DFT results

crystal & case & theory & H-Si distance at the transition state (a bond that the reaction forms) [Å] & Ge-Cl distance at the transition state (a bond that the reaction forms) [Å] & H-Ge distance at the transition state (a bond that the reaction breaks) [Å] & Si-Cl distance at the transition state (a bond that the reaction breaks) [Å] & lower bound on the transition state's imaginary frequency [cm-1] \\
\hline
Cl-covered Si(001)-2×1 & reaction GeH4(g) + Cl* → H* + GeH3Cl(g) (exchange with a surface group; the two bonds swap partners) at a surface Si atom, 2.36 nm² cell & r2SCAN+rVV10 & 1.58 & 2.60 & 1.85 & 2.46 & 296 \\